Computed values

r2SCAN predicts that tetragonal AuZr₄Ge (P4/mcc, #124) has a formation energy of -0.58 eV per atom.
r²SCAN+rVV10 predicts that monoclinic C₁₃H₁₁N₃O₂ (Cc, #9) has a formation energy of -0.01 eV per atom.
r2SCAN gives monoclinic Mg₂CuK₃Cl₉ (C2/m, #12) a formation energy of -1.89 eV per atom.
r2SCAN predicts that rhombohedral Fe₈Nb₃Mg (R3m, #160) has a formation energy of 0.00 eV per atom.
r2SCAN predicts that orthorhombic NaAcC₂O₆ (Pmc2₁, #26) has a formation energy of -2.33 eV per atom.
r2SCAN gives CaPd5Au7 (Imm2) a formation energy of -0.25 eV per atom.
r2SCAN predicts that monoclinic Cu₂Se₃S (Pm, #6) has a formation energy of -0.13 eV per atom.
r2SCAN gives monoclinic Ta₄MgSe₈ (C2/m, #12) a formation energy of -0.98 eV per atom.
r2SCAN predicts that monoclinic Sn₄PdRh₃ (Pm, #6) has a formation energy of -0.50 eV per atom.
r²SCAN+rVV10 predicts that rhombohedral In₂NaRbI₆ (R3, #146) has a formation energy of -0.94 eV per atom.
r2SCAN predicts that tetragonal Be₃Os (I4/mmm, #139) has a formation energy of -0.33 eV per atom.
r²SCAN+rVV10 predicts that orthorhombic Cu₂CsBr₂Cl (Cmcm, #63) has a formation energy of -1.01 eV per atom.
r²SCAN+rVV10 gives Ti3TaSe8 (R-3m) a formation energy of -1.21 eV per atom.
r2SCAN gives orthorhombic Ga₂AuMgLa (Imm2, #44) a formation energy of -0.70 eV per atom.
r2SCAN gives monoclinic Ru₂Tm₅O₁₂ (C2/m, #12) a formation energy of -3.09 eV per atom.
r2SCAN gives GaIrSe3 (Pnma) a formation energy of -0.54 eV per atom.
r²SCAN+rVV10 predicts that orthorhombic NdCs₃Cl₆ (Pbcm, #57) has a formation energy of -2.54 eV per atom.
r²SCAN+rVV10 gives Cs2CeHg2S5 (P2/c) a formation energy of -1.23 eV per atom.
r2SCAN gives triclinic PdLaF₆ (P1̄, #2) a formation energy of -2.92 eV per atom.
r2SCAN predicts that orthorhombic Zr₂P (Cmmm, #65) has a formation energy of -1.19 eV per atom.
r²SCAN+U gives CeNiPuO6 (P-31c) a formation energy of -2.66 eV per atom.
r²SCAN+rVV10 predicts that CsLiMnSe2 (I-4m2) has a formation energy of -1.34 eV per atom.
r2SCAN predicts that tetragonal Ti₂ON (P4/mmm, #123) has a formation energy of -2.24 eV per atom.
r2SCAN predicts that Sr3Zn8Ga3 (C2/m) has a formation energy of -0.29 eV per atom.